We ran r2SCAN on 119Sn Mössbauer spectroscopy of Ag14Sn2Se9 in P-1, no. 2 and found that its Sn isomer shift relative to CaSnO3 or SnO2 is 3.33 mm/s, its Sn Mössbauer ΔEQ is 0.89 mm/s, its main component Vzz of the EFG tensor at Sn is -9.88 ×10²¹ V/m² and its η of the EFG at Sn is 0.76. We ran r²SCAN+rVV10 on 119Sn Mössbauer spectroscopy of BaMnSn2Se4 in Cmcm, no. 63 and found that its Sn isomer shift relative to CaSnO3 or SnO2 is 3.85 mm/s, its Sn Mössbauer ΔEQ is -0.25 mm/s, its main component Vzz of the EFG tensor at Sn is 2.95 ×10²¹ V/m² and its η of the EFG at Sn is 0.29. When 119Sn Mössbauer spectroscopy of TiPd4Sn in C2/m, no. 12 is calculated with r2SCAN, the Sn isomer shift relative to CaSnO3 or SnO2 is 1.50 mm/s, the Sn Mössbauer ΔEQ is 0.71 mm/s, the main component Vzz of the EFG tensor at Sn is -8.21 ×10²¹ V/m² and the η of the EFG at Sn is 0.54. When 119Sn Mössbauer spectroscopy of Y4InSnN2 in P-6m2, no. 187 is calculated with r2SCAN, the Sn isomer shift relative to CaSnO3 or SnO2 is 2.19 mm/s, the Sn Mössbauer ΔEQ is 2.97 mm/s, the main component Vzz of the EFG tensor at Sn is -35.8 ×10²¹ V/m² and the η of the EFG at Sn is 0.00. We ran r2SCAN on 119Sn Mössbauer spectroscopy of Ca2Rh2Ga3Sn in Cm, no. 8 and found that its Sn isomer shift relative to CaSnO3 or SnO2 is 1.81 mm/s, its Sn Mössbauer ΔEQ is -1.05 mm/s, its main component Vzz of the EFG tensor at Sn is 12.6 ×10²¹ V/m² and its η of the EFG at Sn is 0.00. We ran r2SCAN on 119Sn Mössbauer spectroscopy of Zr2V2SnSi in P4mm, no. 99 and found that its Sn isomer shift relative to CaSnO3 or SnO2 is 1.69 mm/s, its Sn Mössbauer ΔEQ is 0.04 mm/s, its main component Vzz of the EFG tensor at Sn is -0.42 ×10²¹ V/m² and its η of the EFG at Sn is 0.00. When 119Sn Mössbauer spectroscopy of Rb2PdSnBr6 in Fm-3m, no. 225 is calculated with r²SCAN+rVV10, the Sn isomer shift relative to CaSnO3 or SnO2 is 3.19 mm/s, the Sn Mössbauer ΔEQ is 0.16 mm/s, the main component Vzz of the EFG tensor at Sn is -1.92 ×10²¹ V/m² and the η of the EFG at Sn is 0.00. When 119Sn Mössbauer spectroscopy of Ca2Zn5Sn in Cmcm, no. 63 is calculated with r2SCAN, the Sn isomer shift relative to CaSnO3 or SnO2 is 1.91 mm/s, the Sn Mössbauer ΔEQ is 0.62 mm/s, the main component Vzz of the EFG tensor at Sn is -7.46 ×10²¹ V/m² and the η of the EFG at Sn is 0.05.